Calculated properties

HISS predicts that a (110) slab of Pt8Ir [I4/mmm, tetragonal] (film 5.9 angstroms in thickness) has a WF of 5.86 eV.
DFT-LDA gives a (001) slab of Zn3Y [Pnma, orthorhombic] (film 9.9 angstroms in thickness) a WF of 3.46 eV.
r2SCAN meta-GGA gives a (110) slab of GaInPd2 [P4/mmm, tetragonal] (film 6.5 angstroms in thickness) a WF of 4.64 eV.
v2-sregTM predicts that the (100) surface of CaCo2BP [I4mm] (7.2 Å film) has a WF of 4.15 eV.
r2SCAN-L predicts that a (100) slab of RuTa2Si2 [C2/m, monoclinic] (film 8.6 angstroms in thickness) has a WF of 4.15 eV.
r2SCAN+SOC gives a (100) slab of Ni6RhW [I4/mmm, tetragonal] (film 3.6 angstroms in thickness) (remark: doubtful) a WF of 4.87 eV.
r2SCAN+SOC gives the (111) surface of L12 YPd3 [Pm-3m] (9.4 Å film) a WF of 4.03 eV.
BEEF-vdW predicts that a (100) slab of PdCo2Ti2 [P4/mbm, tetragonal] (film 13.5 angstroms in thickness) has a WF of 4.13 eV.
BEEF-vdW predicts that the (110) surface of Ta5Pt [C2/m] (12.7 Å film) has a WF of 3.94 eV.
r2SCAN meta-GGA gives a (001)-oriented film of CuBaSe2 (film thickness ~9 Å, plane indexed on the ordered lattice, S replacing the outermost Se atoms) a WF of 4.50 eV.
DFT (PBEsol) gives a (100) slab of IrTa4 [I4/m, tetragonal] (film 10.7 angstroms in thickness) a WF of 3.92 eV.
r2SCAN meta-GGA predicts that a (110) slab of SnIn2 [C2/m, monoclinic] (film 8.4 angstroms in thickness) has a WF of 4.12 eV.